At the r2SCAN level, Al migration by the vacancy mechanism in VN (P-6m2) (starting from Al on N's site and a vacancy of N, whose lowest pair has Al moved to V's site) (remark: this method missed its lab check; a structure wasn't relaxed in its final electronic state; an upper bound) shows an activation energy for diffusion with a frozen-in vacancy concentration of 2.10 eV. According to PBEsol on r²SCAN geometries, K diffusion by exchange with a vacancy in molybdenum monocarbide (P$\bar{6}$m2) (on Mo's site, paired with a vacancy of Mo) (remark: the same calculation in r2SCAN missed its lab check) has an activation energy for diffusion with a frozen-in vacancy concentration of 1.53 eV. At the PBEsol on r²SCAN geometries level, Ag diffusion by exchange with a vacancy in Nb$_4$N$_3$ (I4/mmm) (on Nb's site, paired with a vacancy of Nb) (remark: the same calculation in r2SCAN missed its lab check) shows an activation energy for diffusion with a frozen-in vacancy concentration of 3.19 eV. According to RPBE on r²SCAN geometries, Li migration by the vacancy mechanism in RhAl (Pm-3m) (on Rh's site, paired with a vacancy of Rh) (remark: the same calculation in r2SCAN missed its lab check; an upper bound) has an activation energy for diffusion with a frozen-in vacancy concentration of 3.12 eV. According to PBEsol on r²SCAN geometries, W diffusion by exchange with a vacancy in AlSc (Pm$\bar{3}$m) (on Al's site, paired with a vacancy of Al) (remark: the same calculation in r2SCAN missed its lab check; the whole cell distorts, so it may depend on the cell's size; an upper bound) has an activation energy for diffusion with a frozen-in vacancy concentration of 2.98 eV. At the r2SCAN level, Ca diffusion by exchange with a vacancy in titanium disilicide (Fddd) (on Si's site, paired with a vacancy of Si, axes a < b < c) (remark: this method missed its lab check) shows an activation energy for diffusion with a frozen-in vacancy concentration of 0.32 eV. At the RPBE on r²SCAN geometries level, W migration by the vacancy mechanism in Ru2Al3 (I4/mmm) (on Al's site, paired with a vacancy of Al) (remark: the same calculation in r2SCAN missed its lab check) shows an activation energy for diffusion with a frozen-in vacancy concentration of 1.25 eV. According to RPBE on r²SCAN geometries, Mg migration by the vacancy mechanism in Nb2N (P-31m) (on Nb's site, paired with a vacancy of Nb) (remark: the same calculation in r2SCAN missed its lab check) has an activation energy for diffusion with a frozen-in vacancy concentration of 3.04 eV. At the PBEsol on r²SCAN geometries level, Sb migration by the vacancy mechanism in IrO2 (P42/mnm) (on Ir's site, paired with a vacancy of Ir) (remark: the same calculation in r2SCAN missed its lab check; a structure wasn't relaxed in its final electronic state) shows an activation energy for diffusion with a frozen-in vacancy concentration of 4.53 eV. At the RPBE on r²SCAN geometries level, Bi migration by the vacancy mechanism in TiN (Fm-3m) (on N's site, paired with a vacancy of N) (remark: the same calculation in r2SCAN missed its lab check) shows an activation energy for diffusion with a frozen-in vacancy concentration of 2.33 eV. At the optB86b-vdW on r²SCAN geometries level, Co diffusion by exchange with a vacancy in rhodium monosilicide (Pnma) (on Rh's site, paired with a vacancy of Rh, axes b < a < c) (remark: the same calculation in r2SCAN missed its lab check; an upper bound) shows an activation energy for diffusion with a frozen-in vacancy concentration of 2.78 eV. At the optB86b-vdW on r²SCAN geometries level, Y diffusion by exchange with a vacancy in ruthenium monoaluminide (Pm$\bar{3}$m) (on Al's site, paired with a vacancy of Al) (remark: the same calculation in r2SCAN missed its lab check; a structure wasn't relaxed in its final electronic state; an upper bound; the vacancy wasn't relaxed in its final electronic state) shows an activation energy for diffusion with a frozen-in vacancy concentration of 2.78 eV. According to r2SCAN, Mo diffusion by exchange with a vacancy in hafnium monocarbide (Fm$\bar{3}$m) (on Hf's site, paired with a vacancy of Hf) (remark: this method missed its lab check; a lower path may be missing) has an activation energy for diffusion with a frozen-in vacancy concentration of 4.96 eV. According to r2SCAN, Nb diffusion by exchange with a vacancy in titanium silicocarbide (P6$_3$/mmc) (on Si's site, paired with a vacancy of Si) (remark: this method missed its lab check) has an activation energy for diffusion with a frozen-in vacancy concentration of 1.19 eV. At the r2SCAN level, Ga diffusion by exchange with a vacancy in zirconium mononitride (Fm$\bar{3}$m) (on N's site, paired with a vacancy of N) (remark: this method missed its lab check) shows an activation energy for diffusion with a frozen-in vacancy concentration of 3.15 eV. According to PBEsol on r²SCAN geometries, Zn diffusion by exchange with a vacancy in ruthenium monosilicide (Pm$\bar{3}$m) (on Ru's site, paired with a vacancy of Ru) (remark: the same calculation in r2SCAN missed its lab check; an upper bound) has an activation energy for diffusion with a frozen-in vacancy concentration of 3.55 eV. According to PBEsol on r²SCAN geometries, K diffusion by exchange with a vacancy in titanium monosilicide (Pnma) (on Si's site, paired with a vacancy of Si, axes b < c < a) (remark: the same calculation in r2SCAN missed its lab check; an upper bound) has an activation energy for diffusion with a frozen-in vacancy concentration of 0.75 eV. At the optB86b-vdW on r²SCAN geometries level, Na diffusion by exchange with a vacancy in dititanium nitride (P4$_2$/mnm) (on Ti's site, paired with a vacancy of Ti) (remark: the same calculation in r2SCAN missed its lab check) shows an activation energy for diffusion with a frozen-in vacancy concentration of 1.93 eV. According to optB86b-vdW on r²SCAN geometries, Be migration by the vacancy mechanism in MoN (Pnma) (on Mo's site, paired with a vacancy of Mo, axes b < c < a) (remark: the same calculation in r2SCAN missed its lab check; the perfect host can distort, which makes this less sure; a structure wasn't relaxed in its final electronic state) has an activation energy for diffusion with a frozen-in vacancy concentration of 2.08 eV. At the r2SCAN level, Be diffusion by exchange with a vacancy in molybdenum monophosphide (P$\bar{6}$m2) (on Mo's site, paired with a vacancy of Mo) (remark: this method missed its lab check; a structure wasn't relaxed in its final electronic state; an upper bound) shows an activation energy for diffusion with a frozen-in vacancy concentration of 3.66 eV. At the optB86b-vdW on r²SCAN geometries level, Rh diffusion by exchange with a vacancy in AlIr (Pm$\bar{3}$m) (on Ir's site, paired with a vacancy of Ir) (remark: the same calculation in r2SCAN missed its lab check; an upper bound) shows an activation energy for diffusion with a frozen-in vacancy concentration of 4.56 eV. At the optB86b-vdW on r²SCAN geometries level, In diffusion by exchange with a vacancy in zirconium monocarbide (Fm$\bar{3}$m) (on Zr's site, paired with a vacancy of Zr) (remark: the same calculation in r2SCAN missed its lab check; a lower path may be missing) shows an activation energy for diffusion with a frozen-in vacancy concentration of 2.53 eV. At the PBEsol on r²SCAN geometries level, Cd diffusion by exchange with a vacancy in iridium monosilicide (Pnma) (on Si's site, paired with a vacancy of Si, axes b < a < c) (remark: the same calculation in r2SCAN missed its lab check; an upper bound) shows an activation energy for diffusion with a frozen-in vacancy concentration of 1.03 eV. At the RPBE on r²SCAN geometries level, Sc diffusion by exchange with a vacancy in titanium diboride (P6/mmm) (on Ti's site, paired with a vacancy of Ti) (remark: the same calculation in r2SCAN missed its lab check; may not be converged with the cell's size) shows an activation energy for diffusion with a frozen-in vacancy concentration of 5.86 eV. At the RPBE on r²SCAN geometries level, Zn diffusion by exchange with a vacancy in tantalum diboride (P6/mmm) (on Ta's site, paired with a vacancy of Ta) (remark: the same calculation in r2SCAN missed its lab check; an upper bound) shows an activation energy for diffusion with a frozen-in vacancy concentration of 5.10 eV. At the optB86b-vdW on r²SCAN geometries level, La diffusion by exchange with a vacancy in copper dialuminide (I4/mcm) (on Al's site, paired with a vacancy of Al) (remark: the same calculation in r2SCAN missed its lab check; an upper bound) shows an activation energy for diffusion with a frozen-in vacancy concentration of 0.45 eV. At the r2SCAN level, Bi diffusion by exchange with a vacancy in nickel monoaluminide (Pm$\bar{3}$m) (starting from Bi on Ni's site and a vacancy of Ni, whose lowest pair has Bi moved to Al's site) (remark: this method missed its lab check; may not be converged with the cell's size; an upper bound) shows an activation energy for diffusion with a frozen-in vacancy concentration of 1.74 eV. At the r2SCAN level, Re diffusion by exchange with a vacancy in TiRu (Pm$\bar{3}$m) (on Ti's site, paired with a vacancy of Ti) (remark: this method missed its lab check; may not be converged with the cell's size) shows an activation energy for diffusion with a frozen-in vacancy concentration of 3.35 eV. At the r2SCAN level, Mg diffusion by exchange with a vacancy in molybdenum hemicarbide (Pbcn) (on Mo's site, paired with a vacancy of Mo, axes a < c < b) (remark: this method missed its lab check) shows an activation energy for diffusion with a frozen-in vacancy concentration of 2.57 eV. At the RPBE on r²SCAN geometries level, Cr diffusion by exchange with a vacancy in trinickel silicide (Pm$\bar{3}$m) (on Ni's site, paired with a vacancy of Ni) (remark: the same calculation in r2SCAN missed its lab check; an upper bound) shows an activation energy for diffusion with a frozen-in vacancy concentration of 0.85 eV. At the RPBE on r²SCAN geometries level, Al diffusion by exchange with a vacancy in hafnium diboride (P6/mmm) (on Hf's site, paired with a vacancy of Hf) (remark: the same calculation in r2SCAN missed its lab check; may not be converged with the cell's size; an upper bound; a lower path may be missing) shows an activation energy for diffusion with a frozen-in vacancy concentration of 5.14 eV. According to r2SCAN, In diffusion by exchange with a vacancy in tantalum monocarbide (Fm$\bar{3}$m) (on C's site, paired with a vacancy of C) (remark: this method missed its lab check) has an activation energy for diffusion with a frozen-in vacancy concentration of 2.89 eV.